Magnesium replacing aluminum (next to 3 As and 1 P) in In$_{3}$Al$_{3}$PAs$_{5}$ (space group Pm) (1 in every 6 substituted) was studied in PET-OMat-S+D3(BJ) (machine-learned potential), where its substitutional energy equals 0.28 eV.